Mo2CoNi [P4/mmm], neutral Co-on-Ni antisite, 32-atom cell by r²SCAN+rVV10 => N(E) within ~0.4 eV of EF 0.748 states/eV per atom, spin polarisation in the vicinity of the Fermi level 11.85 %, M_tot per cell 6.931 Bohr magnetons, highest spin moment of any atom 1.185 Bohr magnetons
Hg3SSe2 [Cmc21] by Stillinger-Weber (force field) => Hill shear modulus 20.47 GPa, VRH-averaged elastic modulus E 54.81 GPa, Poisson's ratio (Voigt–Reuss–Hill average) 0.339, longitudinal acoustic velocity (polycrystalline average) 3.222 km/s, transverse wave speed cT in a polycrystalline solid 1.591 km/s, Debye temperature from elastic constants 177.0 K
Al4ZrTiO10 [Amm2], neutral Al vacancy (site 1 of 2), 48-atom cell, from the pure elements by MACE-MPA-0 (machine-learned potential) => defect formation energy 11.40 eV
NiBi2F8 [C2/m, no. 12], two-dimensional crystal, 1 ML by hybrid DFT (HSE06) (remark: not the ground state) => magnetization M 0.18 μB/atom
(110)-oriented Sc3Pd2 surface [P4/mmm, no. 123], 9.2-Å-thick slab by DFT (LDA) (remark: doubtful: it includes the strain energy of another functional's geometry) => surface energy 1.42 J/m^2
(11-20)-oriented K2Na2HgAs2 surface [R-3m, no. 166], 10.6-Å-thick slab by DFT-PBEsol => electron affinity χ 2.59 eV
CaGaBSnO6 [R3, no. 146] by SevenNet-0 (machine-learned potential) (remark: doubtful: the cell and its end members may not have kept one structure) => alloy formation enthalpy from the R-3 parent compounds CaB2SnO6 and CaGa2SnO6 107.8 meV/atom
MoP [P3m1, no. 156], substitutional bismuth on the molybdenum site (Bi_Mo), substitution level 1/18 by OFR2 => N(E) within ~0.4 eV of EF 0.409 states/eV per atom
ZrCo2P2, film with its surfaces parallel to the (100) planes, approximately 7 Å thick, indexed in the ordered unit cell, with Cu on the outermost Co sites by HSE12 => calculated band gap Eg 0.00 eV
rock-salt SnSe [Fm-3m], Mo substituting for Sn, 1 in 16 by DFT (r2SCAN) (remark: doubtful) => ΔE_sub 1.75 eV
hexagonal Sb2Te [P-3m1], Se substituting for Te (6-fold site), 1 in 12 by HSE06+D3(BJ) (remark: doubtful) => N(E) within ~0.4 eV of EF 0.097 states/eV per atom
Co5Pd [P-3m1], Ag substituting for Pd, 12.5% Ag by DFT (r2SCAN) => lattice parameter along the a axis 2.547 Å, c-axis length 24.71 Å, average bond length at the dopant site (12 nearest neighbors) 2.672 Å, volume change per atom 0.179 %